DFT results

optB88-vdW on rev-vdW-DF2 geometries predicts that an ordered monolayer of the carboxylic acid C5H10O2 (R-COOH → RCOO* + ½ H2, R = butyl) on bare Ir(111) surface (remark: this kind of calculation missed its lab check) has a grafting density giving the lowest per-molecule energy (of 3.93, 4.49 and 5.24) of 4.49 molecules/nm².
optB88-vdW on rev-vdW-DF2 geometries gives an ordered monolayer of the aminosilane C14H16F17NSi (O-H* + R-SiMe2(NMe2) → O-SiMe2R* + HNMe2, R = 1H,1H,2H,2H-perfluorodecyl) on OH-terminated 4H-SiC(0001), one OH per outermost Si atom (remark: this kind of calculation missed its lab check; on the hexagonally stacked one of this polytype's two terraces; at one density or more, the reference surface relaxed to a lower form) a grafting density giving the lowest per-molecule energy (of 2.04, 2.44 and 3.05) of 2.04 molecules/nm².
BEEF-vdW on rev-vdW-DF2 geometries predicts that an ordered monolayer of the amine C10H6F17N (R-NH2 → RNH2*, R = 1H,1H,2H,2H-perfluorodecyl) on clean rutile SnO2 (110) surface (remark: this kind of calculation missed its lab check; sensitive to the slab's thickness) has a grafting density giving the lowest per-molecule energy (of 1.86, 2.33 and 3.11) of 2.33 molecules/nm².
optB88-vdW on rev-vdW-DF2 geometries predicts that an ordered monolayer of the phosphonic acid C11H26NO3P (R-PO(OH)2 → RPO3H* + ½ H2, R = 11-aminoundecyl) on bare Mo(110) surface (remark: this kind of calculation missed its lab check) has a grafting density giving the lowest per-molecule energy (of 3.58, 4.09 and 4.77) of 4.77 molecules/nm².
BEEF-vdW on rev-vdW-DF2 geometries predicts that an ordered monolayer of the thiol C8H18S (R-SH → RS* + H*, R = octyl, H* on a surface anion) on bare (010) facet of the β polymorph of Ga2O3 (remark: this kind of calculation missed its lab check) has a grafting density giving the lowest per-molecule energy (of 1.46, 2.91 and 4.37) of 1.46 molecules/nm².
BEEF-vdW on rev-vdW-DF2 geometries predicts that an ordered monolayer of the alcohol C4H10O (R-OH → RO* + H*, R = butyl, H* on a surface anion) on clean rutile GeO2 (110) surface (remark: this kind of calculation missed its lab check; sensitive to the slab's thickness; at one density or more, protons moved, so the layer isn't quite the equation's product) has a grafting density giving the lowest per-molecule energy (of 2.8, 3.74 and 4.2) of 2.80 molecules/nm².
BEEF-vdW on rev-vdW-DF2 geometries predicts that an ordered monolayer of the sulfonic acid C8H18O3S (R-SO3H → RSO3* + H*, R = octyl, H* on a surface anion) on bare hexagonal La2O3(0001) (remark: this kind of calculation missed its lab check; at one density or more, includes a rearrangement of the surface) has a grafting density giving the lowest per-molecule energy (of 2.99, 3.74 and 4.99) of 2.99 molecules/nm².
rev-vdW-DF2 gives an ordered monolayer of the alcohol C12H26O (R-OH → RO* + H*, R = dodecyl, H* on a surface anion) on clean MgO(100) (remark: this kind of calculation missed its lab check; at one density or more, protons moved, so the layer isn't quite the equation's product) a grafting density giving the lowest per-molecule energy (of 3.25, 3.79 and 4.55) of 4.55 molecules/nm².